First-principles data

[DFT (PBEsol)] PtAgCu₂ (#139): elastic constant C13 = 171.6 GPa, elastic constant C33 = 191.1 GPa, elastic constant C44 = 101.6 GPa, Drude plasma energy (mean over directions) = 6.426 eV, Drude plasma energy (in the basal plane) = 6.059 eV, Drude plasma energy (along c) = 7.104 eV
[r2SCAN+D3(BJ)-ATM] calcium magnesium oxide (#59), biaxial ε∥ = +1.6%, (001) plane (remark: without LO-TO splitting): top optical phonon = 542 cm⁻¹
[r2SCAN meta-GGA] Zr3TiN (Pm-3m): theoretical band gap = 0.00 eV
[DFT-LDA] Li₃TlI₄ (#65): energy of formation = -1.29 eV per atom
[r2SCAN+rVV10+SOC] Zn₂PSe₄ (#121): energy of formation = -0.35 eV per atom
[HSE06 hybrid DFT] La₂PtAu (#123): theoretical band gap = 0.00 eV
[DFT (PBEsol)] calcium selenate (#141): bulk modulus = 72 GPa
[vdW-DF-cx] rhombohedral bismuth ferrite (#161) (remark: doubtful: it includes the strain energy of another functional's geometry): energy of formation = -1.38 eV per atom
[r2SCAN meta-GGA] BaIn₂Te₂Se₂ (#5): volume = 35.3 Å³ per atom
[DD-r2SCANH] Na₂SrPbBr₆ (#146): theoretical band gap = 6.16 eV
[DFT-LDA] ordered ScHf₀.₅Zr₀.₅Ti₂Sb₂ (#38): density of states within about 0.4 eV of the Fermi level = 0.891 states/eV per atom
[PET-OMAD-S (machine-learned potential)] SrPd₂Sb (#166): lowest optical phonon at the zone centre (negative if imaginary) = 59.28 cm⁻¹
[r2SCAN+D3(BJ)-ATM] Ga3AlP2As2 (Fmm2), +3.6% shear strain between [010] and [001]: mean electronic relative permittivity = 9.635, long-wavelength refractive index (mean over directions) = 3.104
[DFT (PBEsol)] ordered In₀.₆Ga₀.₄Sb (#119): elastic constant C44 = 29.89 GPa, Poisson's ratio (Hill average) = 0.282, Vickers hardness (empirical estimate) = 3.509 GPa, longitudinal speed of sound in a polycrystal = 3.683 km/s, transverse speed of sound in a polycrystal = 2.029 km/s, elastic Debye temperature = 211.7 K
[r2SCAN meta-GGA] AuBiS₂ (#166), biaxial ε∥ = -1.5%, (0001) plane: strain normal to the (0001) plane = 1.040 %
[PBEsol0] BaSr4N2Te2 (C2/m): bulk modulus = 33 GPa
[BEEF-vdW] YCuSnSe3 (Ama2): energy of formation = -0.97 eV per atom
[SOGGA11] β-diniobium carbide (#162): density of states within about 0.2 eV of the Fermi level = 0.480 states/eV per atom
[HSE06 hybrid DFT] ordered In₀.₂₅Ga₀.₅Al₀.₂₅As (#25), biaxial ε∥ = +2.4%, (100) plane (remark: without LO-TO splitting): top optical phonon = 364 cm⁻¹
[rev-vdW-DF2] Ba₂Ag₅BiSe₂S₄ (#12) (remark: doubtful: it includes the strain energy of another functional's geometry): energy of formation = -0.79 eV per atom
[DFT (PBEsol)] Ga₂BP₃ (#36), uniaxial strain ∥ [010]: -1.5%: lowest optical phonon at the zone centre (negative if imaginary) = 95.30 cm⁻¹, mean electronic relative permittivity = 10.97, long-wavelength refractive index (mean over directions) = 3.312
[DFT (PBEsol)] MgIr₂Ga (#123), biaxial ε∥ = +0.75%, (100) plane: density of states within about 0.2 eV of the Fermi level = 0.303 states/eV per atom, mean Fermi velocity = 8.112 10⁵ m/s, energy relative to the unstrained cell = 1.803 meV/atom, mean in-plane stress, positive in tension = 2.775 GPa
[HSE06 hybrid DFT] Mo₂Ru₃Ni (#187): transverse speed of sound in a polycrystal = 3.122 km/s, elastic Debye temperature = 433.2 K
[HSE06 hybrid DFT] MgWSe4 (P2/c): energy of formation = -0.45 eV per atom